First-principles data

- Zr₃Co₆Ge₂ (Im-3m): DFT-r2SCAN net magnetization 0.79 μB/atom
- HfTi₂Ga₄ (I4/mmm): DFT-r2SCAN ρλ along the worst axis 17.9 ×10⁻¹⁶ Ω m²
- AlCrMoO6 (P42nm): r2SCAN+U O 2p electron count per atom (filled states) 4.9, normalized first moment of the occupied O 2p projected density of states about the VBM -3.67 eV
- YPd₅Al₇ (Imm2): DFT-r2SCAN hyperbolic spectral bandwidth Δ(ħω) 0.00 eV, mean ε2 over 800–2500 nm (interband only, no Drude term) 53